Computed values

With LDA, we obtain for a neutral O_i center in La4Zn3Bi8 [Fmm2] (30-atom cell, from the pure elements) (remark: doubtful: it includes the strain energy of another functional's geometry) a formation enthalpy of -2.78 eV.
Calculations on a neutral V_C center (next to 2 Nb, 3 Ta and 1 Ti) in Ta3Nb2TiC6 [P-1] (24-atom cell) with HSE06 yield a density of states within about 0.4 eV of the Fermi energy of 0.258 states/eV per atom.
Calculations on a Mn_In center in CuInTe2 [I-42d] (25% Mn) with PBEsol+DMFT yield a largest persistent d-electron local moment in the paramagnet of 4.744 μB and a largest instantaneous d-shell moment m_inst of 4.774 μB.
Calculations on a neutral Al_Mo center (8-fold site) in TaWMo4Al2 [R-3m] (32-atom cell) with r2SCAN yield an average outward displacement of the defect's nearest neighbors of 0.042 Å and a maximum host-atom displacement Δr_max of 0.059 Å.